Computed values

the reaction Ir(acac)3(g) + 3/2 Si2H6(g) → Ir(s) + 3 SiH3OC(CH3)(CHC(CH3)(O))(g), acac: acetylacetonate
functional: r2SCAN+rVV10//rev-vdW-DF2
remark: this method missed its lab check, putting depositions too far uphill
electronic reaction energy: -2.01 eV
reaction free energy with each gas at 1 bar (200 °C): -2.60 eV
reaction free energy with each gas at 1 bar (300 °C): -2.72 eV
reaction free energy with each gas at 1 bar (400 °C): -2.84 eV

deposition of solid Ru from gaseous Ru(PF3)5 and H2 by Ru(PF3)5 + 15 H2 → Ru + 5 PH3 + 15 HF, with all other species gaseous
functional: rev-vdW-DF2
remark: this method missed its lab check, putting depositions too far uphill
electronic reaction energy: 9.30 eV
reaction free energy with each gas at 1 bar (200 °C): 5.86 eV
reaction free energy with each gas at 1 bar (300 °C): 4.94 eV
reaction free energy with each gas at 1 bar (400 °C): 4.06 eV

reaction MoO2Br2(g) + 2/3 NH3(g) → Mo(s) + 1/3 N2(g) + O2(g) + 2 HBr(g)
functional: rev-vdW-DF2
remark: this method missed its lab check, putting depositions too far uphill
electronic reaction energy: 6.04 eV
reaction free energy with each gas at 1 bar (200 °C): 4.79 eV
reaction free energy with each gas at 1 bar (300 °C): 4.58 eV
reaction free energy with each gas at 1 bar (400 °C): 4.37 eV

reaction Mo(C6H6)2(g) + 2 SiH3CH3(g) → MoSi2(s) + 2 C6H6(g) + C2H2(g) + 5 H2(g)
functional: rev-vdW-DF2
remark: this method missed its lab check, putting depositions too far uphill
electronic reaction energy: 0.71 eV
reaction free energy with each gas at 1 bar (200 °C): -2.65 eV
reaction free energy with each gas at 1 bar (300 °C): -3.24 eV
reaction free energy with each gas at 1 bar (400 °C): -3.84 eV

reaction Rh(cod)Cp(g) + 69/2 H2O2(g) → Rh(s) + 13 CO2(g) + 43 H2O(g), cod: 1,5-cyclooctadiene
functional: RPBE//rev-vdW-DF2
remark: this method missed its lab check, putting depositions too far uphill
electronic reaction energy: -110.06 eV
reaction free energy with each gas at 1 bar (200 °C): -124.22 eV
reaction free energy with each gas at 1 bar (300 °C): -127.02 eV
reaction free energy with each gas at 1 bar (400 °C): -129.75 eV

reaction 1/2 [NiCl2]2(g) + Si3H8(g) → NiSi2(s) + SiCl2(g) + 4 H2(g)
functional: optB88-vdW//rev-vdW-DF2
remark: this method missed its lab check, putting depositions too far uphill
electronic reaction energy: -2.31 eV
reaction free energy with each gas at 1 bar (200 °C): -4.10 eV
reaction free energy with each gas at 1 bar (300 °C): -4.43 eV
reaction free energy with each gas at 1 bar (400 °C): -4.76 eV